We ran rev-vdW-DF2 on CuCp adsorbed on Al-terminated θ-CuAl2(001) and found that its nearest-neighbour Cu_ads–Al_surf distance is 2.40 Å, its longest Cu–C bond in the adsorbed species is 2.25 Å and its carbon–carbon bond length in the adsorbate is 1.43 Å.